Computed values

## Ir4Zn5 (space group I4/mmm)
r2SCAN meta-GGA results
Ir-5d N(EF) per eV per Ir atom: 0.92
Zn-3d N(EF) per eV per Zn atom: 0.017

## orthorhombic Cm₄O₃Br₄ (space group Pmm2, #25)
r2SCAN+rVV10 results
in-plane mh*: 2.1 m_0
valence-band density-of-states effective mass: 2.5 m_0
Nv at 300 K: 1e+20 cm⁻³
ΔE to next VB (same spin): 2.99 eV
absolute VBM↑–VBM↓ separation: 0.24 eV

## MnRhGa (space group P63/mmc)
r2SCAN meta-GGA results
L* value: 77
a*: 2
CIE b*: 5
CIELAB chroma C*: 5

## monoclinic HK₄P (space group C2/c, #15)
r2SCAN+rVV10 results
energy above hull (E_hull): 56 meV per atom
atomisation energy per atom: 1.88 eV/atom
volumetric mass density: 1.50 g/cc

## tetragonal ordered Ba₀.₂₅Sr₀.₇₅In (space group P4/mmm, #123)
r2SCAN meta-GGA results
wavelength of the reflectance dip: 570 nm
reflectivity at the dip wavelength: 56 %

## orthorhombic Ca₃Pd₂Rh (space group Cmmm, #65)
r2SCAN meta-GGA results
imaginary part of the dielectric constant due to interband transitions at 3 eV: 4.8
imaginary part of the dielectric constant due to interband transitions at 5 eV: 3.9

## monoclinic InSbSe (space group Cm, #8)
r2SCAN+rVV10 results
elastic modulus c44: 26.0 GPa
elastic modulus c55: 18.3 GPa
elastic modulus c66: 21.7 GPa
elastic modulus c15: 5.1 GPa
elastic modulus c25: 9.1 GPa
elastic modulus c35: -0.5 GPa

## α-vanadia
r2SCAN+rVV10 results
3d orbital population per V atom (occupied states): 2.9
occupied V 3d band center relative to the valence band maximum: -3.29 eV
2p orbital population per O atom (occupied states): 4.7
occupied O 2p band center relative to the valence band maximum: -2.37 eV

## cubic Ba₄NpO₁₂Zr₃ (space group Im3̄m, #229)
r2SCAN+U results
magnetic moment: 0.00 μB per atom

## monoclinic silicon diselenide (space group P2₁/c, #14)
r2SCAN+rVV10 shifted to the HSE06 gap results
refractive index at 589 nm for light polarized nearly perpendicular to the ab plane: 2.36
refractive index at 589 nm for light polarized at 8° to a: 2.46
RI at 589 nm (along b): 2.53

## orthorhombic Nb₅TaW₆ (space group Immm, #71)
r2SCAN meta-GGA results
imaginary part of the dielectric constant due to interband transitions at 3 eV: 20
imaginary part of the dielectric constant due to interband transitions at 5 eV: 24

## monoclinic Co₂Sc₂Sn (space group C2/c, #15)
HSE06 hybrid DFT results
calculated band gap Eg: 0.00 eV

## monoclinic AuSb₅ (space group C2/m, #12)
r2SCAN+rVV10 results
shortest Au–Sb distance: 2.73 Å
NN Sb–Sb separation: 3.00 Å

## trigonal ordered Cs₀.₅Rb₀.₅AuHg (space group P3̄m1, #164)
r2SCAN meta-GGA results
5p orbital population per Cs atom (occupied states): 6.0
normalized first moment of the occupied Cs 5p projected density of states about EF: -9.99 eV
4p orbital population per Rb atom (occupied states): 6.0
normalized first moment of the occupied Rb 4p projected density of states about EF: -12.36 eV
5d orbital population per Au atom (occupied states): 9.9
normalized first moment of the occupied Au 5d projected density of states about EF: -3.95 eV

## trigonal Fe₃Si₂Ti (space group P3̄m1, #164)
r2SCAN meta-GGA results
shortest Fe–Si distance: 2.35 Å
shortest Ti–Fe distance: 2.42 Å

## orthorhombic Au₄Sr₃ (space group Immm, #71)
r2SCAN meta-GGA results
K0: 48 GPa

## monoclinic AgBiIn₃ (space group P2₁/m, #11)
r2SCAN+rVV10 results
imaginary part of the dielectric constant due to interband transitions at 0.5 eV: 157
imaginary part of the dielectric constant due to interband transitions at 0.75 eV: 99
imaginary part of the dielectric constant due to interband transitions at 1 eV: 72
imaginary part of the dielectric constant due to interband transitions at 1.25 eV: 51
imaginary part of the dielectric constant due to interband transitions at 1.5 eV: 39
imaginary part of the dielectric constant due to interband transitions at 2 eV: 27

## Cs2LiAlBr6 (space group Fm-3m)
r2SCAN with spin–orbit coupling results
split-off energy Δso: 0.29 eV
valence-band spin splitting Δv: 0.00 meV
linear-in-k valence-band spin-splitting parameter: 0.00 eV Å
conduction-band spin splitting: 0.00 meV
SOC-induced spin-splitting parameter α (conduction band): 0.00 eV Å

## orthorhombic Ni₄SiSm (space group Cmmm, #65)
r2SCAN meta-GGA results
⟨V_Bader⟩(Sm): 16.5 Å³
⟨V_Bader⟩(Ni): 12.9 Å³
⟨V_Bader⟩(Si): 13.4 Å³

## monoclinic BiLa₄PS₂ (space group P2/m, #10)
r2SCAN+rVV10 results
imaginary part of the dielectric constant due to interband transitions at 3 eV: 7.0
imaginary part of the dielectric constant due to interband transitions at 5 eV: 7.3

## monoclinic S₄Sc₄Se (space group C2/m, #12)
r2SCAN meta-GGA results
main component Vzz of the EFG tensor at Se: 1.72 ×10²¹ V/m²
EFG asymmetry (Se): 0.42

## K2Ge3As3 (space group Pnnm)
r2SCAN+rVV10 results
occupied As 4s band center relative to the valence band maximum: -10.26 eV
4p orbital population per As atom (occupied states): 3.7
occupied As 4p band center relative to the valence band maximum: -2.40 eV

## monoclinic AgO₆WZn₂ (space group C2/m, #12)
r2SCAN meta-GGA results
electron m* (∥ b): 2.4 m_0
electron mass 7° off the ab-plane normal: 8.6 m_0
electron effective mass me* at 7° from a: 16 m_0

## monoclinic CaIrO₆V (space group C2/c, #15)
r2SCAN meta-GGA results
calculated minimum direct band gap: 0.89 eV
calculated E_gap with SO coupling: 0.64 eV